Compound  Symmetry  Method  Density of states within about 0.2 eV of the Fermi level [states/eV per atom]  Mean Fermi velocity [10⁵ m/s]
ordered Zr0.5Ti0.5Si0.5Ge0.5  Pmmm, no. 47  DFT (PBE)  0.540  3.698